Calculated properties

According to GGA-PBEsol, a substitutional Hg impurity at the Au site (Hg_Au) (site 2 of 2) in intermetallic Ba₆IrPtAu₂ (R3, rhombohedral) (doped with 25% mercury) has a DOS near EF (about ±0.4 eV) of 0.650 states/eV per atom.
At the MS1 level, ScIn2AlGaN5 (Cm) (remark: doubtful) shows a hole conductivity effective mass (directional harmonic mean) of 0.604 m_e.
At the r2SCAN+rVV10 level, a neutral native Se interstitial (Seᵢ) in K₂Y₄Cu₄Se₉ (potassium yttrium copper selenide) (C2/m, monoclinic) (38-atom supercell, referenced to the pure elements) (remark: doubtful: it includes the strain energy of another functional's geometry) shows an E_f of 0.56 eV.
At the r2SCAN-L level, neutral B on the Ir site (B_Ir) in Ba₂Ir₂BGe₂ (C2/m, monoclinic) (periodic cell with 28 atoms) shows a DOS near EF (about ±0.4 eV) of 0.331 states/eV per atom.
At the PBEsol+DMFT level, a (001) film of FeAs (iron arsenide) (around 9 Å in thickness) (remark: not the ground state) shows a largest long-lived d-shell local moment in the paramagnetic state of 1.599 μ_B, a largest instantaneous d-shell magnetic moment of 2.187 μ_B and a quasiparticle mass enhancement 1/Z of 2.690.
According to GGA-PBEsol, a substitutional La impurity at the Sr site (La_Sr) in intermetallic SrZn₂Al₆ (P4/mmm, tetragonal) (substituted fraction x = 1/4) has a substitutional energy of -0.59 eV.
According to r2SCAN meta-GGA, Sc₄NiPt₃Cu₄Sn₄ (P-43m, cubic) (remark: doubtful) has a refractive index at a wavelength of 589 nm of 2.732.
At the HSE06 hybrid DFT level, the (001) surface of HfCoGe (Pnma) (14.2 Å film) (remark: doubtful: it includes the strain energy of another functional's geometry) shows a γ_surf of 2.74 J/m^2.